Calculated properties

ordered TiSi0.5Ge1.5 [C222], neutral vacant Si site (VSi), supercell size: 36 atoms by PBEsol+DMFT => largest persistent d-electron local moment in the paramagnet 0.166 μ_B, maximum equal-time d-shell moment 1.639 μ_B
CdInAlSe4 (cadmium indium aluminum selenide) [I-4], S incorporated on the Se sublattice (SSe), 1 in every 20 substituted by hybrid DFT (HSE06) => theoretical width of the largest electronic gap close to EF 2.385 eV, theoretical highest occupied to lowest unoccupied eigenvalue gap 2.385 eV